LDA (VWN) predicts that Ba4PoTe3 (Pm-3m) (remark: doubtful: it includes the strain energy of another functional's geometry) has a BaPo–BaTe mixing energy (Fm-3m endmembers as reference) of 3.106 meV atom⁻¹.